First-principles data

1. reaction Rh(acac)(CO)2* → Rh(CH3C(O)CHC(CH2)O)(CO)2* + H* on Rh(211), acac: acetylacetonate: harmonic transition-state theory on optB88-vdW//rev-vdW-DF2 (remark: the same calculation in rev-vdW-DF2 missed its lab check on barriers) log10(k1/s⁻¹), forward step, T = 200 °C 6.5, log10(k1/s⁻¹), forward step, T = 300 °C 7.5, log10(k1/s⁻¹), forward step, T = 400 °C 8.2, lg(k_rev/s⁻¹) at 300 °C, site-normalised, unit coverages 5.7, log10 of the reactive sticking probability at 300 °C 0.0
2. α-cristobalite SiO2(101) with 4.9 single silanols per nm², C atom (in CH3Cl2HfO; bonded to 3 H and O) of the adsorbed product of the step O-HfCl3* + MeOH → O-HfCl2(OMe)* + HCl (earlier: HfCl4 binds at O-H and loses Cl as HCl), coverage 0.61 per nm²: r2SCAN ΔSCF on r2SCAN+rVV10 geometries (remark: not checked against measurements; the product may have lower forms) C 1s core-level shift (CLS) with respect to carbon bonded to 3 H and one O in the free methanol molecule -0.51 eV, initial-state part of the C 1s shift (relative to C bonded to 3 H and O in gaseous MeOH) 0.69 eV, final-state (screening) part of the C 1s shift (relative to C bonded to 3 H and O in gaseous MeOH) -1.20 eV
3. amorphous indium gallium zinc oxide with an atomic ratio of In:Ga:Zn = 1:2:1, In atom (with a share of the trapped electrons; neighbours O at 2.14, 2.19, 2.41 and 2.44 Å; nearest metal Ga at 2.98 Å; 1.62 Å from the defect) at an O vacancy (charge 0; the missing O was bonded to 1 In and 2 Ga; nearest metals In at 1.6 Å, Ga at 1.7 Å, Ga at 2.9 Å, In at 3.1 Å and Zn at 3.4 Å): r2SCAN meta-GGA (remark: such values missed their lab check, which had only other elements; a learned potential made the glass; includes a lasting rearrangement of the glass; the sign means little, as η is near 1) ¹¹⁵In NMR quadrupolar coupling parameter C_Q 354 MHz, EFG tensor asymmetry 0.97
4. O vacancy with added H near the interface of SiO2 on Si(001) (model 2), at a depth of 0.8 Å in the Si from interface 1: HISS (remark: one site in one model; the passivant doesn't stay bonded at the defect; includes a wider rearrangement of the stack; not checked against measurements) energy required to remove the H atom to a free neutral atom at fixed defect charge 0 1.86 eV, binding energy relative to an isolated H atom with the Fermi level at Si midgap (positive = bound) 1.86 eV, binding energy relative to an isolated H atom with the Fermi level at the Si conduction band minimum (positive = bound) 2.07 eV
5. model 2 of an O vacancy with added 2 F near the a-SiO2/a-InGaZnO4 interface, 0.5 Å deep in a-InGaZnO4, measured from interface 1: HISS (remark: one site in one model; includes a wider rearrangement of the stack; not checked against measurements) E_bind(2 F) referenced to free atoms, positive for binding, q = 0 for both initial and final states 10.80 eV, E_bind(2 F) referenced to free atoms, positive for binding, at EF = EC of a-InGaZnO4 10.80 eV
6. β-Ga2O3 (space group C2/m), Ni on Ga's site, octahedral Ga site, charge -1, 2 unpaired electrons, no free-carrier scattering, 1e20 defects/cm³: PBEsol (partly with r2SCAN force constants) + T-matrix and Boltzmann transport (remark: the same calculation in r2SCAN missed its lab check on dopants that give free carriers; the defect's scattering is probably a little low; leaves out scattering by the defect's spin or reorientation) average defect scattering rate of 1.5 THz phonons from the force-constant difference alone 0.27 ns⁻¹, average defect scattering rate of 2 THz phonons from the force-constant difference alone 1.0 ns⁻¹, average defect scattering rate of 3 THz phonons from the force-constant difference alone 5.4 ns⁻¹, average defect scattering rate of 4 THz phonons from the force-constant difference alone 17 ns⁻¹, average defect scattering rate of 6 THz phonons from the force-constant difference alone 21 ns⁻¹
7. single Cu atom adsorbed on a pseudomorphic Mo bilayer on W(110): DFT (PBEsol) (remark: the same calculation in r2SCAN+rVV10 missed its lab check on metal adatoms; the added element's arrangement is assumed) Eb of the adatom relative to the free atom (negative = bound) -3.683 eV
8. isolated neutral Ar–Ta atom pair, lowest-energy electronic solution found, vs. two non-interacting atoms: scalar-relativistic Hartree-Fock (remark: not checked against measurements; lacks spin-orbit coupling, which matters here) interaction energy at a separation of 1 Å 148.7 eV, interaction energy at a separation of 1.1 Å 99.43 eV, interaction energy at a separation of 1.2 Å 67.49 eV, interaction energy at a separation of 1.3 Å 46.47 eV, interaction energy at a separation of 1.4 Å 32.39 eV, interaction energy at a separation of 1.5 Å 22.72 eV
9. rhombohedral germanium telluride, germanium-site gadolinium: HSE06 + a hydrogenic model with r2SCAN's band mass (remark: spin-orbit coupling matters here, and is left out; this method missed its lab check; 4f levels left out) (+/0) level relative to the valence band maximum 0.73 eV, (+/0) level's depth below the conduction band minimum 0.00 eV
10. CH3C(O)2CHC(CH3)O adsorbed on the Mo(111) surface: rev-vdW-DF2 (remark: this method missed its lab check) formation energy w.r.t. CH4(g) + H2O(g) + H2(g) 1.68 eV
11. L12 Pt3Ag (space group Pm-3m): r2SCAN + Boltzmann transport with electron-phonon scattering (remark: this method missed its lab check) phonon-limited electrical resistivity at 295 K 9.10 μΩ·cm, electron mean free path λ at 295 K, from the ρλ product and the phonon-limited resistivity 7.66 nm
12. amorphous Al2O3 film surface with an areal OH density of 7.2/nm², MoCl5 adsorbed on a full inhibitor layer of benzotriazole (bound by benzotriazole + OH* → C6H4N3* + H2O; 3.6 per nm²), less one molecule per cell,, in-plane cell area 1.11 nm²: HSE06-D3(BJ)//r2SCAN+rVV10 (remark: not checked against measurements; one patch of a glass that a learned potential made; the slab has a lower form) non-dissociative adsorption energy (negative if bound) -1.54 eV
13. C (space group Fd-3m), interstitial Pt: HSE06 hybrid DFT (remark: a lower state may be missing; this method missed its lab check) most positive thermodynamically stable charge state 2 e
14. TaTe4 (space group P4/mcc), r2SCAN structure: PBEsol + Boltzmann transport with a constant mean free path (remark: not checked against measurements; without dispersion, so weakly bound layers or chains may lie too far apart) transverse orbital magnetoresistance Δρ/ρ at Bλ = 100 T nm (averaged over three axes) 1.7 %, transverse orbital magnetoresistance Δρ/ρ at Bλ = 1000 T nm (averaged over three axes) 42 %, longitudinal orbital MR (three-axis average, field × mean free path = 100 T nm) 0.83 %, longitudinal orbital MR (three-axis average, field × mean free path = 1000 T nm) 21 %
15. Al(N(CH3)2)(dmap) adsorbed on Al/Ni-terminated NiAl(110), dmap: 1-dimethylamino-2-propoxide: r2SCAN+rVV10//rev-vdW-DF2 (remark: the same calculation in rev-vdW-DF2 missed its lab check) E_form (ref. Al(s), CH4(g), H2O(g), NH3(g), H2(g)) 2.98 eV
16. fcc Cu Σ7 (321)[-111] symmetrical tilt boundary containing Cl, on a Cu site at a distance of 1.6 Å from the grain boundary plane, 1 solute atom per 0.96 nm² of boundary: r2SCAN meta-GGA (remark: this method missed its lab check) E_seg relative to a substitutional site in bulk Cu (negative if bound) -0.83 eV
17. CoCp(CO)2 adsorbed on bare RuAl(110), undissociated, 1.00 molecules/nm²: r2SCAN+rVV10 shortest interfacial Co-Al bond, adsorbate Co to substrate Al 2.54 Å, shortest interfacial C-Ru bond, adsorbate C to substrate Ru 1.97 Å, shortest interfacial C-Al bond, adsorbate C to substrate Al 2.26 Å, shortest interfacial O-Ru bond, adsorbate O to substrate Ru 2.25 Å, largest change in cobalt-carbon bond length on adsorption 0.272 Å, largest change in carbon-oxygen bond length on adsorption 0.089 Å
18. a shorted capacitor of polar (Pca21) Hf0.5Zr0.5O2 (001) between W(110) electrodes, 8 cation planes thick, ordered alloy, bcc W strained to fit the film, abrupt single-domain model, polarization counted from cubic fluorite, with La in place of all the outermost cations and 1/2 O removed for each outermost cation at its top interface, polarized toward the top interface, planes counted from the interface that the polarization points away from: r2SCAN+rVV10 (remark: not checked against measurements) PDOS of cation plane 7 at the Fermi level 0.0076 per eV per cation, PDOS of cation plane 8 at the Fermi level 0.15 per eV per cation
19. rutile TiO2 with 2 Y for Ti and 1 O vacancy in 8 formula units, lowest arrangement found, (110) film at 0% biaxial strain, space group Imm2, the ideal rutile cell's axes a ≤ b: DFT (PBEsol) (remark: the same calculation in PBEsol on the r2SCAN+rVV10 structure missed its lab check; for one orientation of the dopants) electronic dielectric constant along a 5.31, electronic dielectric constant ε∞ along b 5.31, ε^∞_cc 5.90
20. Ru2Si (space group Pnma), Si self-interstitial (Si_{i}): DFT (PBEsol) (remark: the same calculation in r2SCAN missed its lab check on diffusion in compounds; a lower path may exist) migration barrier along the a axis 0.98 eV, Ea for diffusion ∥ a, including the formation energy, stoichiometric material at 300 °C 4.11 eV, migration barrier along the a axis relative to the lowest metastable state on the path 0.38 eV, activation energy for migration along [010] 0.84 eV, b-axis diffusion activation energy, E_f + Em, stoichiometric crystal at 300 °C 3.98 eV, migration barrier along c 0.90 eV
21. isolated neutral V–Sb atom pair, lowest-energy state found, ratio of the interatomic potential to the unscreened nuclear repulsion: scalar-relativistic r2SCAN (remark: not checked against measurements) Coulomb screening factor for atoms 0.25 Å apart 0.175, Coulomb screening factor for atoms 0.3 Å apart 0.135, Coulomb screening factor for atoms 0.35 Å apart 0.106, Coulomb screening factor for atoms 0.4 Å apart 0.0852, Coulomb screening factor for atoms 0.45 Å apart 0.0696, Coulomb screening factor for atoms 0.5 Å apart 0.0573
22. aqueous-phase scission of the indium–antimony bond in InCl2(H2O)-SbH2 (a molecular model for InSb) by HCl, 3 additional explicit water molecules, 1 M preassociated etchant, incoming ligand binds to the metal first: ωB97M-V/SMD//B3LYP-D4 (remark: this method missed its lab check; the metal has fewer neighbors than in many solids, so may react far more easily than its film; the metal may hold too few waters; ωB97M-V's barriers on metals are below measured ones) ΔG‡ at 25 °C (maximum rise in G from the reactants or any prior minimum) 79.6 kJ mol⁻¹, log10 k (Eyring, per bond, k in s⁻¹, 25 °C, 1 M preassociated etchant) -1.1
23. the reaction Al(hfac)Cl* → AlCl* + hfac* on Al-terminated θ-CuAl2(001), hfac: hexafluoroacetylacetonate: rev-vdW-DF2 (remark: DFT didn't follow the whole path) aluminum-oxygen distance in the activated complex (bond being broken) 2.78 Å, magnitude of the imaginary vibrational wavenumber at the saddle point, slab kept rigid 14 cm^-1, q_Bader(ads) at the TS -2.52 e, zero-point energy correction to the forward activation energy -0.03 eV
24. amorphous In-Ga oxide (In:Ga = 1:2), O atom (neighbours Ga at 1.94 Å (which has 5 O), Ga at 2.10 Å (6 O), In at 2.25 Å (5 O), In at 2.28 Å (3 O); 2.38 Å from the defect) at an O vacancy holding one H (charge 0; as H on metal; the missing O was bonded to 2 In and 1 Ga; nearest metals Ga at 1.8 Å, In at 2.2 Å, In at 2.3 Å, Ga at 3.0 Å and Ga at 3.4 Å): r2SCAN meta-GGA (remark: a learned potential made the glass; this form is never the stable one in HSE06) s-projected atomic spin population (PAW sphere) 0.003 electrons, spin-up minus spin-down p occupancy of the atom's PAW sphere 0.042 electrons